DFT results

## O8 Sn1 Zr3 (P1, No. 1), start: r²SCAN, carriers: holes
G0W0@r2SCAN results
hole mass by G0W0, in the lightest direction: 1.53 mₑ
hole mass by G0W0, in the heaviest direction: 15.15 mₑ
assured density-of-states mass of the holes by G0W0: 4.80 mₑ
complexity factor of the holes by G0W0: 2.6
assured complexity factor of the holes by G0W0: 2.6